DFT results

freestanding ZrO2 membrane with (100) faces and 8 cation layers, derived from the tetragonal P42/nmc polymorph, orientation given for a 3.6 × 3.6 × 5.2 Å bulk cell, each surface carrying 1 adsorbed H2O per 37 Å²; r2SCAN+rVV10 (remark: not checked against measurements; it may have no barrier to the lower form; only metastable); surface stress along the cell's 5.20 Å edge (positive if tensile): -1.67 N/m; surface stress perpendicular to the cell's 5.20 Å edge (positive if tensile): 2.03 N/m; magnitude of the shear surface stress along the cell's 5.20 Å edge: 0.00 N/m